hcp Ag [P6₃/mmc], +2% equibiaxial strain in (112̄0), other strain components zero
functional: DFT (LDA)
density of states within about 0.2 eV of the Fermi level: 0.275 states/eV per atom
mean Fermi velocity: 13.76 10⁵ m/s
energy relative to the unstrained cell: 11.39 meV/atom
mean in-plane stress, positive in tension: 5.363 GPa

LaEr2Al [P4/mmm]
functional: DFT (r2SCAN)
remark: doubtful
density of states within about 0.2 eV of the Fermi level: 1.577 states/eV per atom

cubic TiTaVRh [F4̄3m]
functional: DFT (r2SCAN)
density of states within about 0.2 eV of the Fermi level: 1.027 states/eV per atom
mean Fermi velocity: 2.677 10⁵ m/s
Drude plasma energy (mean over directions): 4.311 eV
resistivity times mean free path, ρλ (mean over directions): 10.08 10⁻¹⁶ Ω m²

D019 MoCo₃ [P6₃/mmc]
functional: OFR2
density of states within about 0.2 eV of the Fermi level: 0.718 states/eV per atom
spin polarisation near the Fermi level: 0.33 %
largest spin moment on one atom: 0.457 μB

rhombohedral Hf₂Mn₃Ir [R3̄m], ε_biax = -3% in the (112̄0) plane
functional: HSEsol
remark: not the ground state
density of states within about 0.2 eV of the Fermi level: 0.341 states/eV per atom
spin polarisation near the Fermi level: 15.22 %
largest spin moment on one atom: 3.584 μB

rhombohedral Ca₂Pd₃Cu [R3̄m]
functional: r²SCAN+SOC
density of states within about 0.2 eV of the Fermi level: 0.363 states/eV per atom

cubic Zr₆RhNi [Pm3̄]
functional: hybrid DFT (HSE06)
density of states within about 0.2 eV of the Fermi level: 0.862 states/eV per atom

tetragonal LaAg₂Sn₂ [I4/mmm]
functional: HISS
density of states within about 0.2 eV of the Fermi level: 0.190 states/eV per atom